KAu5 [P6/mmm] by DFT (PBE) -> D(E) averaged from about 0.2 eV below to about 0.2 eV above E_F 0.225 states/eV per atom
ScAg2 [I4/mmm], +0.5% uniaxial strain along [110] by r2SCAN+rVV10 -> D(E) averaged from about 0.2 eV below to about 0.2 eV above E_F 0.384 states/eV per atom
hexagonal tin (Sn) [P63/mmc] by r2SCAN meta-GGA -> D(E) averaged from about 0.2 eV below to about 0.2 eV above E_F 0.026 states/eV per atom
tetragonal magnesium zinc bismuth sulfide MgZn3Bi2S [P4/mmm] by AM05 -> D(E) averaged from about 0.2 eV below to about 0.2 eV above E_F 0.386 states/eV per atom
hexagonal intermetallic LaCu3Pt2 [P6/mmm], +1.6% strain along the [1-100] axis, no transverse cell relaxation by DFT (PBEsol) -> D(E) averaged from about 0.2 eV below to about 0.2 eV above E_F 0.282 states/eV per atom, energy difference ΔE with respect to the unstrained lattice 2.453 meV per atom, uniaxial tensile stress (negative in compression) 3.238 GPa
rhombohedral GaBNSb [R3m], P = 3 GPa by LAK -> D(E) averaged from about 0.2 eV below to about 0.2 eV above E_F 0.091 states/eV per atom
rhombohedral In2TeS [R-3m], P = 0.5 GPa by revTPSS -> D(E) averaged from about 0.2 eV below to about 0.2 eV above E_F 0.467 states/eV per atom, average band velocity magnitude at E_F 7.429 10⁵ m/s
rocksalt indium(III) antimonide [Fm-3m], (001) biaxial strain, ε_∥ = +1.5%, ε_⊥ = 0 by DFT (PBEsol) -> D(E) averaged from about 0.2 eV below to about 0.2 eV above E_F 0.640 states/eV per atom, average band velocity magnitude at E_F 9.936 10⁵ m/s, energy difference ΔE with respect to the unstrained lattice 5.179 meV per atom, average in-plane stress (σ_xx + σ_yy)/2 (tensile > 0) 1.889 GPa
Mn2Co3Ni3 [P-4m2], +2% uniaxial strain along [001], other dimensions held by DFT (PBEsol) -> D(E) averaged from about 0.2 eV below to about 0.2 eV above E_F 1.481 states/eV per atom, spin polarization near the Fermi level 11.48 %, largest single-site spin moment (m_max) 2.788 μ_B
tetragonal intermetallic NaCa [P4/mmm] by DFT (PBE) -> D(E) averaged from about 0.2 eV below to about 0.2 eV above E_F 0.750 states/eV per atom
hexagonal SbIn2Bi3 [P-6m2] by DFT-LDA (remark: doubtful) -> D(E) averaged from about 0.2 eV below to about 0.2 eV above E_F 0.611 states/eV per atom
tetragonal hafnium niobium carbide Hf4NbC5 [I4/mmm] by MS2 -> D(E) averaged from about 0.2 eV below to about 0.2 eV above E_F 0.197 states/eV per atom